{"compound": "beta-Ga2O3", "space_group": "C2/m", "system": "Pb on Ga's site, octahedral Ga site, charge +1, no free-carrier scattering, 1e20 defects/cm³, averaged over directions", "method": "PBEsol (partly with r2SCAN force constants) + T-matrix and Boltzmann transport", "remark": "the same calculation in r2SCAN missed its lab check on dopants that give free carriers; the defect's scattering is probably a little low", "lattice thermal conductivity at 300 K (free paths limited by boundaries to 20 nm) [W/(m K)]": 5.01, "lattice thermal conductivity at 300 K (free paths limited by boundaries to 100 nm) [W/(m K)]": 7.42, "lattice thermal conductivity at 300 K (free paths limited by boundaries to 1000 nm) [W/(m K)]": 10.6}
{"compound": "amorphous In-Zn oxide (In:Zn = 1:5)", "system": "H atom (of a hydroxyl; nearest O at 0.968 and 1.93 Å; its O has Zn at 1.98 Å (which has 4 O), Zn at 2.01 Å (5 O), Zn at 2.14 Å (5 O)) at interstitial H (charge -1; as a hydroxyl; nearest metals Zn at 2.2 Å, Zn at 2.3 Å, Zn at 2.4 Å, Zn at 2.4 Å and Zn at 2.5 Å)", "method": "LAK on r2SCAN geometries", "remark": "such values missed their lab check, which had only other elements; a learned potential made the glass; metals trap two of the electrons, and in HSE06 such forms are almost never as stable as charge +1; includes a lasting rearrangement of the glass", "quadrupole coupling C_Q of ²H [MHz]": 0.279, "field-gradient asymmetry η": 0.03}
{"compound": "ordered GeSe0.75S0.25", "space_group": "P-1, no. 2", "system": "Bi_Ge center, ordered alloy, Wyckoff 2i, site coordination 1 S + 2 Se, d_avg = 2.53 Å", "method": "DFT-HSE06", "remark": "this method missed its lab check", "highest stable charge [e]": 1, "lowest stable charge [e]": -1}
{"compound": "gaseous Rh(OMe)2", "system": "name: dimethoxorhodium", "method": "binary-encounter-Bethe (BEB) theory on G0W0 levels//ωB97X-D3(BJ)", "remark": "not checked against measurements", "total electron-impact ionization cross section at 10 eV [Å²]": 0.240, "total electron-impact ionization cross section at 12 eV [Å²]": 1.18, "total electron-impact ionization cross section at 15 eV [Å²]": 2.86, "total electron-impact ionization cross section at 20 eV [Å²]": 6.07, "total electron-impact ionization cross section at 30 eV [Å²]": 10.8, "total electron-impact ionization cross section at 50 eV [Å²]": 14.9}
{"compound": "Mg at the Ir(111)/β-Si3N4(0001) coincidence interface", "system": "1 solute per 1.60 nm², 25:3 surface unit cell match, twist angle 30°, Si3N4 strain 3.2% and 3.2%", "method": "DFT-PBEsol", "remark": "not checked against measurements; an idealized interface, with no sites tried inside the Si3N4", "segregation energy from a substitutional site in bulk Ir (negative if bound) (most stable site) [eV]": -1.66}
{"compound": "free-standing Hf0.5Zr0.5O2 slab (parent phase: polar orthorhombic Pca21, orientation: (111), cation layers: 6)", "system": "polar axis c, Hf and Zr in alternate planes, with 1 × (OH⁻ added on the positive face and H⁺ added on the negative face), doped with 2 N for O and 1 O vacancy per 45 Å² cell, dopants in the outermost cation layer at the polarization's positive face", "method": "r2SCAN+rVV10", "remark": "not checked against measurements; includes a lasting rearrangement of the host", "solution energy (taking up NH3 and giving off H2O) [eV per N]": 2.182}
{"compound": "protonolysis reaction Ta(OH)Cl4(g) + H2O(g) → Ta(OH)2Cl3(g) + HCl(g)", "method": "transition-state theory with Eckart tunneling on PBE0-D3(BJ)//ωB97X-D3(BJ)", "remark": "the same calculation in ωB97M-V missed its lab check on rates", "log10 of the rate constant in cm³ molecule⁻¹ s⁻¹ (100 °C, high-pressure limit)": -14.3, "log10 of the rate constant in cm³ molecule⁻¹ s⁻¹ (200 °C, high-pressure limit)": -14.1, "log10 of the rate constant in cm³ molecule⁻¹ s⁻¹ (300 °C, high-pressure limit)": -14.0, "log10 of the rate constant in cm³ molecule⁻¹ s⁻¹ (400 °C, high-pressure limit)": -13.8}
{"compound": "bilayer heterojunction with a PtSe2 top layer and a polar CuGaP2Se6 bottom layer", "system": "(√3×√3)R30° on (1×1), polar layer strained to fit, with PtSe2 on its Cu-free face and its dipole pointing away from that face", "method": "HSE06-D3(BJ) on r2SCAN+rVV10 geometries", "remark": "not checked against measurements", "electrostatic potential step (vacuum above minus below) [V]": -0.489}
{"compound": "hafnon (HfSiO4)", "system": "nearest-neighbor B_Si–Y_Hf pair, in the q = 0 charge state", "method": "DFT-r2SCAN", "remark": "such values missed their lab check", "initial-state O 1s binding-energy shift from the perfect crystal (one atom 1.0 Å from the defect's centre) [eV]": 2.79, "initial-state O 1s binding-energy shift from the perfect crystal (mean over 2 atoms 2.3 Å from the defect's centre) [eV]": -0.28, "initial-state O 1s binding-energy shift from the perfect crystal (one atom 2.5 Å from the defect's centre) [eV]": 2.80, "initial-state O 1s binding-energy shift from the perfect crystal (mean over 2 atoms 2.6 Å from the defect's centre) [eV]": -0.08, "initial-state Si 2p binding-energy shift from the perfect crystal (one atom 2.6 Å from the defect's centre) [eV]": -0.20, "initial-state O 1s binding-energy shift from the perfect crystal (one atom 2.9 Å from the defect's centre) [eV]": -0.01}
{"compound": "short-circuited TaN(111)/Pca2_1-Hf0.5Zr0.5O2(001)/TaN(111) heterostructure with each electrode terminated by its Ta plane", "system": "8 cation planes thick, ordered alloy, rock-salt TaN strained to fit the film, abrupt single-domain model, polarization counted from cubic fluorite, with 1/2 O removed and 1/2 N added for each outermost cation at its top interface, polarized toward the top interface", "method": "HSE06 band edges on the r2SCAN+rVV10 line-up", "remark": "this method missed its lab check; an electrode reconstructed; a band edge is near the Fermi level in r2SCAN+rVV10, so carriers may spill into the film; electrons in the film probably pin an interface's barrier", "electron barrier (interface that the polarization points away from) [eV]": 1.37, "electron barrier (interface that the polarization points toward) [eV]": 0.60, "hole barrier (interface that the polarization points away from) [eV]": 4.38, "hole barrier (interface that the polarization points toward) [eV]": 5.15}
{"compound": "bond-breaking step IrH(PF3)4* → Ir(PF3)4* + H* on nitrogen-precovered iridium (111), 3.7 N nm⁻²", "system": "supercell area of 1.61 nm²", "method": "RPBE//rev-vdW-DF2", "remark": "the barrier may be too low, as DFT didn't follow the whole path; any barrier to entering the layer is left out", "energy of the transition state relative to the gas-phase reactant [eV]": 1.75}
{"compound": "Al(111) surface, no adsorbates or surface termination groups", "system": "reaction OMe* + H* → MeOH (ligand's removal by adsorbed hydrogen; following MeOH → OMe* + H*), 1.10 nm² supercell", "method": "r2SCAN+rVV10", "remark": "not checked against measurements", "activation barrier [eV]": 1.14, "reverse barrier (from the adsorbed products) [eV]": 0.65}
{"compound": "V2AlC", "space_group": "P63/mmc, no. 194", "system": "vacancy-mediated K diffusion, Al-site substitutional–vacancy pair, vacancy also on the Al site", "method": "DFT-r2SCAN", "magnetic moment of K (at the transition state) [μB]": 0, "relaxation volume (at the transition state) [Å³]": 13.9, "shortest K-V distance (at the transition state) [Å]": 2.67, "shortest K-Al distance (at the transition state) [Å]": 2.94}
{"compound": "Mn_4 cluster supported on a MoSe2 monolayer", "system": "lowest-energy geometry found, no chemical reaction with the support", "method": "r2SCAN+rVV10", "remark": "this method missed its lab check; rests on an intact structure that is metastable against reacting with the surface", "energy to detach one atom as an isolated adatom [eV]": 1.11, "energy to split into adsorbed clusters of 2 and 2 atoms [eV]": 1.64}
{"compound": "Ru on the Mo site at the (112)[1-10] symmetric tilt grain boundary in C11b MoSi2", "system": "0.82 nm² per solute atom", "method": "DFT-r2SCAN", "remark": "not checked against measurements", "segregation energy from a substitutional site in bulk MoSi2 (negative if bound) (most stable site) [eV]": -0.33}
{"compound": "B-Ta2O5", "system": "Co_Ta center", "method": "DFT-HSE06", "distance from the Co atom to its nearest neighbour, O (charge -2) [Å]": 1.75, "displacement of the Co atom from the lattice site (charge -2) [Å]": 0.08, "distance from the Co atom to its nearest neighbour, O (charge -3) [Å]": 1.96, "displacement of the Co atom from the lattice site (charge -3) [Å]": 0.10}